* LuAgSi (#189), conduction electrons: HSE06 + SOC Seebeck coefficient at 900 K (doping 1e+18 per cm³) -10 μV/K, Seebeck coefficient at 900 K (doping 1e+19 per cm³) -10 μV/K, Seebeck coefficient at 900 K (doping 1e+20 per cm³) -15 μV/K, Seebeck coefficient at 900 K (doping 1e+21 per cm³) -33 μV/K